DFT results

formula, space group, method, surface energy σ [J/m^2]
orthorhombic TiCu2S4(013) surface, Imma, DFT-r2SCAN, 0.43
orthorhombic Ta2ZrB4(017) surface, Immm, DFT-r2SCAN, 3.47